Compound & Symmetry & Case & Functional & Result \\
\hline
InGaAsN & I2$_{1}$2$_{1}$2$_{1}$ & - & PBEsol & mean atomic volume 18.4 Å3/atom \\
Bi$_{3}$SbTe$_{6}$ & Cm & atomically thin sheet, number of layers: 1 & PBE+D3(BJ) & cleavage energy 0.45 J/m^2 \\